- rock salt PbTe in Fm-3m: PBE Voigt–Reuss–Hill shear modulus 24.25 GPa, modulus of elasticity (Hill average) 60.16 GPa, C11 104.9 GPa, C12 5.52 GPa, C44 14.33 GPa; vs experiment: shear modulus 22 GPa (cubic, 293 K, polycrystal average from single-crystal data), Young's modulus 56 GPa (cubic, polycrystal, 293 K), C11 108 GPa (NaCl structure, single crystal, 298 K, ultrasonic), C12 7.64 GPa (altaite, 298 K), C44 13 GPa (altaite, 298 K)
- ordered Hf0.25Ti0.75O2 in Immm: PBEsol theoretical VBM–CBM gap 1.88 eV